Computed values

monoclinic BaCr3O14P4 (P21/c, No. 14), temperature: 600 by Boltzmann equation in r2SCAN+U (remark: without scattering by spins) => average κ_lat (r2SCAN+U, 600 K) 1.07 W m-1 K-1, lattice thermal conductivity along the least conductive direction at 600 K (BTE, r2SCAN+U) 0.81 W m-1 K-1, κ_L,max/κ_L,min at 600 K from the r²SCAN+U phonon BTE 1.58